DFT results

r2SCAN+rVV10 predicts that the reaction Ga* + F* + Zn(C2H5)2(g) → Ga(C2H5)* + ZnF(C2H5)(g) at a top Ga atom (originally bonded to 3 N and 3 F) on GaN(0001), with three F for every four top Ga atoms (1.40 nm² cell) (remark: not checked against measurements; the polar slab has an unscreened field) has a reaction energy of the ligand's uptake of -0.50 eV.
r2SCAN+rVV10 predicts that one H2O molecule in GeS2 (amorphous) (at rest in the deepest energy well of a single cell, centered 2.49 Å from the closest atom of the undisturbed matrix, with a closest contact of 1.94 Å between O and Ge) (remark: a learned potential made the glass) has a maximum guest harmonic frequency in the frozen-host approximation of 3370 cm⁻¹, a 2nd highest harmonic normal-mode frequency of the gas species with the glass network fixed of 2580 cm⁻¹, a 3rd highest harmonic vibrational wavenumber of the guest in the rigid glass of 1470 cm⁻¹, a rigid-host harmonic frequency ω of guest mode 4 (in descending order of frequency) of 940 cm⁻¹, a rigid-host harmonic frequency ω of guest mode 5 (in descending order of frequency) of 660 cm⁻¹ and a rigid-host harmonic frequency ω of guest mode 6 (in descending order of frequency) of 490 cm⁻¹.
DD-PBE0 on HSE06 geometries predicts that a nearest-neighbor O(N)–O(N) pair in AlN (charge +1, spin 1/2, about Cs symmetry, nucleus: Al with 2 N at 1.88 to 1.91 Å and 2 O at 1.99 to 2.00 Å, with the most spin) (remark: this charge is never the stable one; the isotropic part lacks core polarization) has a ²⁷Al Fermi contact coupling A_iso of 432 MHz and a b(²⁷Al) = (A∥ − A_iso)/2 of 21.5 MHz.
LAK on r2SCAN geometries gives an In atom (neighbours O at 2.05, 2.07, 2.18 and 2.29 Å; nearest metal Zn at 3.18 Å; 2.23 Å from the defect) with the most spin in its sphere at an O vacancy with one H 3.4 Å away (charge 0; as H on metal; the missing O was bonded to 2 In and 2 Ga; the metals nearest to the vacant site are In at 2.2 Å, In at 2.3 Å, Zn at 2.4 Å, In at 2.7 Å and Ga at 3.2 Å) in amorphous In-Ga-Zn-O (In:Ga:Zn = 2:3:1) (remark: a learned potential made the glass; this form is never the stable one in HSE06) a s-projected atomic spin population (PAW sphere) of 0.087 electrons, a p-orbital spin population in the atom's PAW sphere of 0.055 electrons and an atomic d spin population ρd within the PAW radius of 0.000 electrons.
r²SCAN predicts that a nearest-neighbor S(Si)–O(i) pair in Si (most stable geometry for each charge state) has a lowest principal value of the force dipole tensor at defect charge q = +1, Fermi level at the top of the valence band (positive when it dilates the crystal) of -0.3 eV, an intermediate principal value of the force dipole tensor (elastic dipole, positive for dilation of the crystal) in the +1 charge state, EF at the valence band top of 6.5 eV and a largest principal value of the elastic dipole tensor in charge state +1 with the Fermi level at the VBM (positive for lattice expansion) of 17.1 eV.
ωB97M-V/SMD//B3LYP-D4 predicts that the aqueous cleavage of the Si-O bond of SiF-O at a corner of the prism Si6O9, on the edge between its two triangles, whose other corners bear H (a cluster model of SiO2) by OH⁻ (microsolvated by 3 extra waters, 1 mol/L etchant, associative route) (remark: this method missed its lab check) has a gas-phase electronic energy component of the Gibbs free energy of activation at 25 °C of -53.4 kJ mol⁻¹, a continuum solvation term of the activation Gibbs energy ΔG‡ at 25 °C of 33.6 kJ mol⁻¹, a ΔZPVE term in ΔG‡ (25 °C) of 9.2 kJ mol⁻¹, a thermal enthalpy term ΔH‡_therm of the Gibbs energy of activation at 25 °C of -1.6 kJ mol⁻¹ and a −TΔS contribution to ΔG‡ at 25 °C of 59.1 kJ mol⁻¹.
LAK on r2SCAN geometries gives an O atom (bonded to 2 Ga and 1 Zn; 3.96 Å from the defect) at an O vacancy (charge 0; the missing O was bonded to 2 Ga and 1 Zn; nearest metals Ga at 1.6 Å, Ga at 1.6 Å, Zn at 2.3 Å, Ga at 2.9 Å and Ga at 3.2 Å) in amorphous Ga-Zn oxide (Ga:Zn = 5:1) (remark: such values missed their lab check; a learned potential made the glass) a ¹⁷O quadrupolar coupling constant C_Q of 4.44 MHz.
r²SCAN gives an O atom (bonded to 2 In and 1 Ga; 2.94 Å from the defect) at interstitial H (charge -1; as a hydroxyl; nearest metals Ga at 2.3 Å, Ga at 2.5 Å, In at 2.6 Å, Ga at 2.6 Å and In at 2.9 Å) in amorphous In-Ga oxide (In:Ga = 1:1) (remark: such values missed their lab check; a learned potential made the glass; metals trap two of the electrons, and in HSE06 such forms are almost never as stable as charge +1; includes a lasting rearrangement of the glass) a ¹⁷O quadrupolar coupling constant C_Q of 5.85 MHz and an EFG tensor asymmetry of 0.08.